| crystal | case | theory | r_min(Sb-Sb) within the cluster [angstrom] | distance to the nearest surface H atom [angstrom] | net Bader charge of the cluster [e] | net Hirshfeld spin moment of the cluster [μ_B] | adhesion energy of the cluster to the support, without cluster relaxation energy (positive = attractive) [eV] |
|---|---|---|---|---|---|---|---|
| Sb_3 cluster on H-terminated 4H-SiC(0001) (one H per top-layer Si atom) | lowest-energy flat-lying configuration | r²SCAN+rVV10 | 2.70 | 3.15 | 0.04 | 0.9 | 0.38 |